When BN (boron nitride) [P63/mmc] (layered hexagonal form, shear on (0001) in [1-100], remaining stress components zero) is calculated with optB88-vdW, the shear component of the Cauchy stress at an imposed shear strain of 1.4% is 0.07 GPa, the shear component of the Cauchy stress at an imposed shear strain of 3.5% is 0.18 GPa, the shear component of the Cauchy stress at an imposed shear strain of 5.2% is 0.25 GPa, the shear component of the Cauchy stress at an imposed shear strain of 6.1% is 0.27 GPa, the shear component of the Cauchy stress at an imposed shear strain of 7% is 0.30 GPa and the shear component of the Cauchy stress at an imposed shear strain of 8.8% is 0.32 GPa.